At the HSE06 on r2SCAN geometries level, an O atom (bonded to 1 In, 1 Ga and 2 Zn; 2.90 Å from the defect) (the lower in coupling of 2 such) at interstitial H (charge -1; as H on metal; nearest metals Zn at 1.7 Å, Zn at 1.7 Å, Zn at 2.6 Å, Zn at 2.8 Å and Zn at 3.3 Å) in InGaZnO$_{4}$ in the amorphous state (remark: such values missed their lab check; a learned potential made the glass; usually not the lowest form at this charge; includes a lasting rearrangement of the glass) shows an oxygen-17 quadrupolar coupling C_Q of -2.46 MHz.